DFT results

Compound & Symmetry & System & Theory & Remark & Result \\
\hline
added boron atom in amorphous Ta2N & - & average over structural realizations, tunnelling omitted & PBEsol + harmonic transition-state theory on rescaled r2SCAN geometries and vibrations & not checked against measurements; a most stable site has a host atom moved to another place, and a lower one may have been missed; an unconverged hop may be higher; a site's energy may be too low, if the glass itself settled; for H in metallic glasses such barriers are mostly above the measured ones; a learned potential made the glass; may be off by several orders of magnitude & diffusion coefficient at 25 °C as log₁₀(D/(m²/s)) -59.1; diffusion coefficient at 100 °C as log₁₀(D/(m²/s)) -48.5; diffusion coefficient at 400 °C as log₁₀(D/(m²/s)) -29.8 \\
V2AlC & #194 & chlorine hopping between interstitial positions, along [001], the slowest diffusion direction & PBEsol + harmonic transition-state theory on rescaled r2SCAN geometries and vibrations & not checked against measurements; one saddle of the network is mostly a move of host atoms, with an assumed prefactor; most of the impurity would be trapped at vacancies, so a measured diffusivity would be lower & log₁₀[D(100 °C)/(m² s⁻¹)] -67.6; log₁₀[D(400 °C)/(m² s⁻¹)] -39.9; log₁₀[D(800 °C)/(m² s⁻¹)] -27.1; apparent activation energy of the diffusion coefficient at 400 °C 4.60 eV; log₁₀[D₀/(m² s⁻¹)] at 400 °C -5.4 \\
RuTi & #221 & fluorine hopping between interstitial positions & r2SCAN+rVV10 + harmonic transition-state theory on rescaled r2SCAN geometries and vibrations & not checked against measurements; most of the impurity would be trapped at vacancies, so a measured diffusivity would be lower & log₁₀[D(100 °C)/(m² s⁻¹)] -16.5; log₁₀[D(400 °C)/(m² s⁻¹)] -12.5; log₁₀[D(800 °C)/(m² s⁻¹)] -10.6; apparent activation energy of the diffusion coefficient at 400 °C 0.67 eV; log₁₀[D₀/(m² s⁻¹)] at 400 °C -7.5 \\
Ta5N6 & #193 & fluorine hopping between interstitial positions, along [001], the fastest diffusion direction & r2SCAN + harmonic transition-state theory & not checked against measurements; the real crystal is probably full of vacancies, unlike this ideal one; one saddle of the network is mostly a move of host atoms, with an assumed prefactor; most of the impurity would be trapped at vacancies, so a measured diffusivity would be lower & log₁₀[D(100 °C)/(m² s⁻¹)] -40.1; log₁₀[D(400 °C)/(m² s⁻¹)] -25.3; log₁₀[D(800 °C)/(m² s⁻¹)] -18.4; apparent activation energy of the diffusion coefficient at 400 °C 2.46 eV; log₁₀[D₀/(m² s⁻¹)] at 400 °C -6.9 \\
TaSi2 & #180 & hydrogen hopping between interstitial positions, tunneling neglected, along the fastest direction [001] & r2SCAN+rVV10 + harmonic transition-state theory on rescaled r2SCAN geometries and vibrations & not checked against measurements & log₁₀[D(100 °C)/(m² s⁻¹)] -12.6; log₁₀[D(400 °C)/(m² s⁻¹)] -9.6; log₁₀[D(800 °C)/(m² s⁻¹)] -8.1; apparent activation energy of the diffusion coefficient at 400 °C 0.53 eV; log₁₀[D₀/(m² s⁻¹)] at 400 °C -5.6 \\
MoP & #187 & oxygen hopping between interstitial positions, along the fastest diffusion direction, nearly isotropic & r2SCAN+rVV10 + harmonic transition-state theory on rescaled r2SCAN geometries and vibrations & not checked against measurements & log₁₀[D(100 °C)/(m² s⁻¹)] -37.7; log₁₀[D(400 °C)/(m² s⁻¹)] -23.4; log₁₀[D(800 °C)/(m² s⁻¹)] -16.7; apparent activation energy of the diffusion coefficient at 400 °C 2.39 eV; log₁₀[D₀/(m² s⁻¹)] at 400 °C -5.5 \\
added carbon atom in amorphous Ru70Ta30 & - & average over structural realizations, tunnelling omitted & r2SCAN + harmonic transition-state theory & not checked against measurements; for H in metallic glasses such barriers are mostly above the measured ones; a learned potential made the glass; may be off by several orders of magnitude & diffusion coefficient at 25 °C as log₁₀(D/(m²/s)) -29.1; diffusion coefficient at 100 °C as log₁₀(D/(m²/s)) -24.6; diffusion coefficient at 400 °C as log₁₀(D/(m²/s)) -16.6 \\
Ni2Si & Pnma & P migration by the interstitial mechanism, at rest P takes a site of Si and pushes that atom out, in the slowest direction, along [100] & r2SCAN+rVV10 + harmonic transition-state theory on rescaled r2SCAN geometries and vibrations & not checked against measurements; the lowest interstitial has a host atom off its site, which may take a high barrier to reach; in the undisturbed crystal it would dissolve less, bind to vacancies more strongly and perhaps move faster; the small cell strains the saddle, raising its energy; most of the impurity would be trapped at vacancies, so a measured diffusivity would be lower; reaching this path from the most stable site may cost more & log₁₀[D(100 °C)/(m² s⁻¹)] -20.8; log₁₀[D(400 °C)/(m² s⁻¹)] -14.5; log₁₀[D(800 °C)/(m² s⁻¹)] -11.6; apparent activation energy of the diffusion coefficient at 400 °C 1.04 eV; log₁₀[D₀/(m² s⁻¹)] at 400 °C -6.7 \\
MoSi2 & #139 & sulfur hopping between interstitial positions, along [001], the slowest diffusion direction & r2SCAN + harmonic transition-state theory & not checked against measurements; most of the impurity would be trapped at vacancies, so a measured diffusivity would be lower & log₁₀[D(100 °C)/(m² s⁻¹)] -23.1; log₁₀[D(400 °C)/(m² s⁻¹)] -15.8; log₁₀[D(800 °C)/(m² s⁻¹)] -12.4; apparent activation energy of the diffusion coefficient at 400 °C 1.21 eV; log₁₀[D₀/(m² s⁻¹)] at 400 °C -6.7 \\
Ta2C & #164 & oxygen hopping between interstitial positions, along [001], the slowest diffusion direction & r2SCAN+rVV10 + harmonic transition-state theory on rescaled r2SCAN geometries and vibrations & not checked against measurements; one saddle of the network is mostly a move of host atoms, with an assumed prefactor & log₁₀[D(100 °C)/(m² s⁻¹)] -69.5; log₁₀[D(400 °C)/(m² s⁻¹)] -40.9; log₁₀[D(800 °C)/(m² s⁻¹)] -27.6; apparent activation energy of the diffusion coefficient at 400 °C 4.75 eV; log₁₀[D₀/(m² s⁻¹)] at 400 °C -5.3 \\
Hf & #194 & chlorine hopping between interstitial positions, along [001], the slowest diffusion direction & PBEsol + harmonic transition-state theory on rescaled r2SCAN geometries and vibrations & not checked against measurements & log₁₀[D(100 °C)/(m² s⁻¹)] -33.9; log₁₀[D(400 °C)/(m² s⁻¹)] -21.4; log₁₀[D(800 °C)/(m² s⁻¹)] -15.7; apparent activation energy of the diffusion coefficient at 400 °C 2.06 eV; log₁₀[D₀/(m² s⁻¹)] at 400 °C -6.0 \\
IrAl & #221 & iodine hopping between interstitial positions & r2SCAN+rVV10 + harmonic transition-state theory on rescaled r2SCAN geometries and vibrations & not checked against measurements; the real crystal is probably full of vacancies, unlike this ideal one; the small cell strains the interstitial, raising its energy; the small cell strains the saddle, raising its energy; most of the impurity would be trapped at vacancies, so a measured diffusivity would be lower & log₁₀[D(100 °C)/(m² s⁻¹)] -23.9; log₁₀[D(400 °C)/(m² s⁻¹)] -16.3; log₁₀[D(800 °C)/(m² s⁻¹)] -12.8; apparent activation energy of the diffusion coefficient at 400 °C 1.26 eV; log₁₀[D₀/(m² s⁻¹)] at 400 °C -6.9 \\
Pd & Fm-3m & I migration by the interstitial mechanism & RPBE + harmonic transition-state theory on rescaled r2SCAN geometries and vibrations & not checked against measurements; run without spin, though r2SCAN would give the crystal moments; the small cell strains the interstitial, raising its energy; the small cell strains the saddle, raising its energy; one saddle of the network is mostly a move of host atoms, with an assumed prefactor; most of the impurity would be trapped at vacancies, so a measured diffusivity would be lower & log₁₀[D(100 °C)/(m² s⁻¹)] -12.9; log₁₀[D(400 °C)/(m² s⁻¹)] -9.8; log₁₀[D(800 °C)/(m² s⁻¹)] -8.5; apparent activation energy of the diffusion coefficient at 400 °C 0.50 eV; log₁₀[D₀/(m² s⁻¹)] at 400 °C -6.1 \\
Ta2N & #162 & phosphorus hopping between interstitial positions, P on the N site with that N atom displaced, slowest direction, along [001] & PBEsol + harmonic transition-state theory on rescaled r2SCAN geometries and vibrations & not checked against measurements; the lowest interstitial has a host atom off its site, which may take a high barrier to reach; in the undisturbed crystal it would dissolve less, bind to vacancies more strongly and perhaps move faster; one saddle of the network is mostly a move of host atoms, with an assumed prefactor; reaching this path from the most stable site may cost more & log₁₀[D(100 °C)/(m² s⁻¹)] -51.2; log₁₀[D(400 °C)/(m² s⁻¹)] -31.3; log₁₀[D(800 °C)/(m² s⁻¹)] -22.0; apparent activation energy of the diffusion coefficient at 400 °C 3.32 eV; log₁₀[D₀/(m² s⁻¹)] at 400 °C -6.5 \\
Au & #225 & chlorine hopping between interstitial positions & r2SCAN+rVV10 + harmonic transition-state theory on rescaled r2SCAN geometries and vibrations & not checked against measurements; the small cell strains the interstitial, raising its energy; the small cell strains the saddle, raising its energy; the barrier differs much at the rougher settings that chose the path; most of the impurity would be trapped at vacancies, so a measured diffusivity would be lower & log₁₀[D(100 °C)/(m² s⁻¹)] -11.0; log₁₀[D(400 °C)/(m² s⁻¹)] -8.8; log₁₀[D(800 °C)/(m² s⁻¹)] -7.7; apparent activation energy of the diffusion coefficient at 400 °C 0.37 eV; log₁₀[D₀/(m² s⁻¹)] at 400 °C -6.0 \\
added argon atom in amorphous Ti35Si22N43 & - & average over structural realizations, tunnelling omitted & r2SCAN + harmonic transition-state theory & not checked against measurements; a most stable site has a host atom moved to another place, and a lower one may have been missed; mostly host atoms move at a saddle, so the prefactor is poor; leaves out a cell with no converged saddle; for H in metallic glasses such barriers are mostly above the measured ones; a learned potential made the glass; may be off by several orders of magnitude & diffusion coefficient at 25 °C as log₁₀(D/(m²/s)) -85.1; diffusion coefficient at 100 °C as log₁₀(D/(m²/s)) -69.4; diffusion coefficient at 400 °C as log₁₀(D/(m²/s)) -41.8 \\
added nitrogen atom in amorphous Al60Ti40 & - & average over structural realizations, tunnelling omitted & r2SCAN + harmonic transition-state theory & not checked against measurements; for H in metallic glasses such barriers are mostly above the measured ones; a learned potential made the glass; may be off by several orders of magnitude & diffusion coefficient at 25 °C as log₁₀(D/(m²/s)) -39.8; diffusion coefficient at 100 °C as log₁₀(D/(m²/s)) -33.2; diffusion coefficient at 400 °C as log₁₀(D/(m²/s)) -21.4 \\
added carbon atom in amorphous Ti47N33O20 & - & average over structural realizations, tunnelling omitted & PBEsol + harmonic transition-state theory on rescaled r2SCAN geometries and vibrations & not checked against measurements; a site's energy may be too low, if the glass itself settled; a most stable site has a host atom moved to another place, and a lower one may have been missed; an unconverged hop may be higher; the chain of hops may not join up in DFT; for H in metallic glasses such barriers are mostly above the measured ones; a learned potential made the glass; may be off by several orders of magnitude & diffusion coefficient at 25 °C as log₁₀(D/(m²/s)) -82.3; diffusion coefficient at 100 °C as log₁₀(D/(m²/s)) -67.1; diffusion coefficient at 400 °C as log₁₀(D/(m²/s)) -40.1 \\
Nb2N & #162 & fluorine hopping between interstitial positions, fast-diffusion direction, parallel to the (001) plane & r2SCAN+rVV10 + harmonic transition-state theory on rescaled r2SCAN geometries and vibrations & not checked against measurements; the barrier for three-dimensional diffusion is at rougher settings; one hop wasn't confirmed by a DFT saddle, so a barrier may be higher & log₁₀[D(100 °C)/(m² s⁻¹)] -15.3; log₁₀[D(400 °C)/(m² s⁻¹)] -11.4; log₁₀[D(800 °C)/(m² s⁻¹)] -9.7; apparent activation energy of the diffusion coefficient at 400 °C 0.64 eV; log₁₀[D₀/(m² s⁻¹)] at 400 °C -6.7 \\
HfB2 & P6/mmm & C migration by the interstitial mechanism, in the slowest direction, along [001] & RPBE + harmonic transition-state theory on rescaled r2SCAN geometries and vibrations & not checked against measurements; most of the impurity would be trapped at vacancies, so a measured diffusivity would be lower & log₁₀[D(100 °C)/(m² s⁻¹)] -34.1; log₁₀[D(400 °C)/(m² s⁻¹)] -21.5; log₁₀[D(800 °C)/(m² s⁻¹)] -15.6; apparent activation energy of the diffusion coefficient at 400 °C 2.09 eV; log₁₀[D₀/(m² s⁻¹)] at 400 °C -5.8 \\
MoN & Pnma & Br migration by the interstitial mechanism, at rest Br takes a site of N and pushes that atom out, in the fastest direction, along [010] & r2SCAN+rVV10 + harmonic transition-state theory on rescaled r2SCAN geometries and vibrations & not checked against measurements; the small cell strains the interstitial, raising its energy; the small cell strains the saddle, raising its energy; the barrier along one axis is at rougher settings; one hop wasn't confirmed by a DFT saddle, so a barrier may be higher; a lower path may have been missed; most of the impurity would be trapped at vacancies, so a measured diffusivity would be lower & log₁₀[D(100 °C)/(m² s⁻¹)] -73.1; log₁₀[D(400 °C)/(m² s⁻¹)] -43.7; log₁₀[D(800 °C)/(m² s⁻¹)] -30.1; apparent activation energy of the diffusion coefficient at 400 °C 4.88 eV; log₁₀[D₀/(m² s⁻¹)] at 400 °C -7.2 \\
Ta & #229 & phosphorus hopping between interstitial positions & r2SCAN + harmonic transition-state theory & not checked against measurements; most of the impurity would be trapped at vacancies, so a measured diffusivity would be lower & log₁₀[D(100 °C)/(m² s⁻¹)] -19.3; log₁₀[D(400 °C)/(m² s⁻¹)] -13.4; log₁₀[D(800 °C)/(m² s⁻¹)] -10.7; apparent activation energy of the diffusion coefficient at 400 °C 0.99 eV; log₁₀[D₀/(m² s⁻¹)] at 400 °C -6.0 \\
Ti2AlN & #194 & boron hopping between interstitial positions, along [001], the slowest diffusion direction & PBEsol + harmonic transition-state theory on rescaled r2SCAN geometries and vibrations & not checked against measurements & log₁₀[D(100 °C)/(m² s⁻¹)] -68.4; log₁₀[D(400 °C)/(m² s⁻¹)] -40.3; log₁₀[D(800 °C)/(m² s⁻¹)] -27.4; apparent activation energy of the diffusion coefficient at 400 °C 4.65 eV; log₁₀[D₀/(m² s⁻¹)] at 400 °C -5.5 \\
NbSi2 & #180 & hydrogen hopping between interstitial positions, tunneling neglected, along the fastest direction [001] & RPBE + harmonic transition-state theory on rescaled r2SCAN geometries and vibrations & not checked against measurements & log₁₀[D(100 °C)/(m² s⁻¹)] -12.3; log₁₀[D(400 °C)/(m² s⁻¹)] -9.4; log₁₀[D(800 °C)/(m² s⁻¹)] -7.9; apparent activation energy of the diffusion coefficient at 400 °C 0.51 eV; log₁₀[D₀/(m² s⁻¹)] at 400 °C -5.6 \\